N on O's site in amorphous InGaZnO4, charge +1, as N bonded to an O, with O bonded to Zn at 2.07 Å, In at 2.17 Å, Zn at 2.46 Å, and N bonded to Zn at 1.89 Å, Zn at 1.93 Å, Zn at 1.96 Å
functional: r2SCAN
remark: a learned potential made the glass
O-N bond length: 1.530 Å
highest harmonic wavenumber of the defect's atoms, with the host held: 765 cm-1
Bader charge of that O: -0.89 e
Bader charge of that N: -0.87 e